Computed values

crystal; theory; remark; result
single-layer MoS2/Fe (110) interface; r2SCAN+rVV10 with HSE06 band edges; this method failed a lab check: a barrier's change between two contacts, against spectra; "Schottky barrier height for electrons 0.751 eV; Schottky barrier height for holes 1.327 eV"
film of TmOI (001) on K2O (111); r2SCAN+rVV10 with HSE06 band edges; 4f levels left out; "valence band offset of TmOI with respect to K2O -2.97 eV; conduction band offset of TmOI with respect to K2O -2.17 eV"
RuAl (100)/Zr2Si (001) interface; r2SCAN+rVV10; -; "interface separation energy 6.43 J/m²; shortest interatomic distance across the interface 2.35 Å; Φ(RuAl) − Φ(Zr2Si) 0.16 eV"
crystalline MoN/a-ZrO2 stack; r2SCAN with HSE06 band edges; "a learned potential made the glass; doubtful"; Schottky barrier height for holes 3.663 eV
V2AlC (0001)/Ar (100) interface; r2SCAN+rVV10; this method failed a lab check: work of separation; interface separation energy 0.12 J/m²
ZrSi2 on Si(001), with segregated Ca; r2SCAN with HSE06 band edges; this method failed its lab check; "Schottky barrier height for electrons 0.42 eV; Schottky barrier height for holes 0.70 eV"
film of Y3GaO6 (110) on tetragonal GeO2 (100); r2SCAN+rVV10 with HSE06 band edges; -; "valence band offset of Y3GaO6 with respect to GeO2 0.35 eV; conduction band offset of Y3GaO6 with respect to GeO2 2.04 eV"
cubic LaAlO3 (110)/TiN (100) interface; r2SCAN+rVV10; this method missed its lab check; out-of-plane ε_∞ of the film 4.47